DFT results

According to GGA-PBEsol, a-Al3Li (generated by melt quenching) (remark: a learned potential made the glass) has a typical distance from Li to the nearest atom of the same element of 2.84 Å, a typical nearest-neighbour distance from Li to Al of 2.73 Å and a typical distance from Al to the nearest atom of the same element of 2.68 Å.